Computed values

compound	symmetry	system	method	remark	result
Hf3CN2	P-1, no. 2	neutral nitrogen antisite on the carbon site (N_C), 24-atom supercell	r2SCAN	-	D(E) averaged from about 0.4 eV below to about 0.4 eV above EF 0.258 states/eV per atom
La2PtPd2	Immm	(001) surface, 12.1 Å film	HSE06	doubtful: it includes the strain energy of another functional's geometry	surface energy 1.38 J/m^2
Tl2CdMnF6	Fm-3m, no. 225	-	PBEsol	-	maximum site-projected spin moment 4.483 μB
CoCN2 (cobalt carbodiimide)	P63/mmc, no. 194	neutral carbon vacancy (V_C), 32-atom supercell	PBEsol+DMFT	-	largest screened d-shell local moment in the paramagnetic phase 0.303 μB; largest instantaneous d-shell magnetic moment 1.440 μB
N2S3Cl2 (thiodithiazyl dichloride)	P21, no. 4	-	rVV10	-	calculated Eg 1.23 eV
RhNi3Se8	P-3m1	sheet, 2 layers	r2SCAN-L	-	work function Φ 5.32 eV
GaB4P4Sb	I-4, no. 82	neutral gallium antisite on the antimony site (Ga_Sb), 40-atom supercell	HSE06	-	calculated width of the largest electronic gap close to EF 1.277 eV; calculated highest occupied to lowest unoccupied eigenvalue gap 0.000 eV
MnRh3Zn4	P4/mmm, no. 123	neutral rhodium vacancy (V_Rh) (8-fold site), 32-atom supercell, referenced to the pure elements	PBEsol	-	formation energy 0.95 eV
MgPb4Se5	C2/m	(110) surface, 12.0 Å film	HSE06	-	average nearest-neighbor distance ⟨dNN⟩ 2.779 Å; film thickness t from the outermost nuclear positions 10.96 Å; separation of the closest pair of atoms 2.570 Å
BaZrO3 (barium zirconate)	R-3c, no. 167	antimony substituting for zirconium (Sb_Zr), 1 in every 6 substituted	r2SCAN	-	lattice parameter a 5.956 Å; lattice constant c 14.59 Å; average distance from the impurity site to the 6 nearest atoms 2.132 Å; relative change in volume per atom 0.542 %
WSi7C8	Pm	-	rVV10	-	D(E) averaged from about 0.4 eV below to about 0.4 eV above EF 0.153 states/eV per atom
Ni2AsSe2	P63/mmc, no. 194	isolated sheet, number of layers: 1	rev-vdW-DF2	-	formation enthalpy -0.23 eV per atom